Calculated properties

Within DFT-r2SCAN, Cu3Au-type MnZn3 is found to have a magnetization M of 0.00 Bohr magnetons per atom. Within r²SCAN+rVV10, CsCdP in P4/nmm is found to have a volumetric mass density of 5.26 g/cc, a formation energy ΔEcp relative to the most competing phases of -77 meV per atom and an energy of cohesion of 2.38 eV per atom. Within PBEsol+DMFT at 600 K, paramagnetic, Ac2NiTcO6 in P4/mbm (double counting: following, kelvin: 600) is found to have a calculated energy gap of the paramagnetic state from dynamical mean-field theory of 1.1 eV, a maximum persistent local moment μ_loc (one Cartesian component, paramagnetic DMFT) of 2.6 μ_B and a highest DMFT-calculated instantaneous local moment along the quantization axis of 2.84 μ_B. PrAuSn in P63mc was studied in DFT-r2SCAN (remark: 4f moments left out), where its magnetization M equals 0.00 Bohr magnetons per atom.